First-principles data

WC run on tetragonal AlInSc2 (P4/mmm, no. 123) finished: N(E) within ~0.4 eV of EF = 0.852 states/eV per atom
r²SCAN-L run on monoclinic NiIr2La2 (C2/m, no. 12) finished: N(E) within ~0.4 eV of EF = 0.646 states/eV per atom